Simulation summary

Compound	Space group	Case	Method	Band gap Eg used in the calculation (HSE06 including spin–orbit interaction, overlap counted as negative) [eV]
SiTeS	P21/c, No. 14	temperature: 600, bands: hse06, doping: 19	r2SCAN's bands fitted to HSE06's (with spin-orbit coupling)	2.61